Computed values

ordered Cd0.25Hg0.75S [P-43m, no. 215] by DFT-LDA => formation energy -0.3 eV/atom